Simulation summary

When an O atom (bonded to 2 In and 1 Ga; 3.48 Å from the defect) at an O vacancy holding one H (charge -1; as H on metal; the missing O was bonded to 3 In and 1 Ga; nearest metals Ga at 1.5 Å, Zn at 1.9 Å, Ga at 2.2 Å, Zn at 3.2 Å and Ga at 3.3 Å) in amorphous form of InGaZnO<sub>4</sub> is calculated with DFT-r2SCAN (remark: such values missed their lab check; a learned potential made the glass; metals trap two of the electrons, and in HSE06 such forms are almost never as stable as charge +1), the ¹⁷O quadrupole coupling constant (C_Q) is 5.41 MHz and the quadrupole asymmetry parameter η is 0.51.

When the reaction [CHO2]* + Ru(EtCp)2 → EtCp* + [CHO2]Ru(EtCp) (Ru(EtCp)2 = bis(ethylcyclopentadienyl)ruthenium) at a full inhibitor layer of HCOOH (bound by HCOOH + OH* → CHO2* + H2O; 4.1 per nm²) on amorphous SiO<sub>2</sub> surface bearing 4.1 OH groups per nm² (1.45 nm² cell) is calculated with optB88-vdW//r2SCAN+rVV10 (remark: not checked against measurements; one patch of a glass that a learned potential made; the slab has a lower form), the ΔE, separated reactants → adsorbed products is 0.97 eV and the overall reaction energy, separated reactants to separated products is 2.27 eV.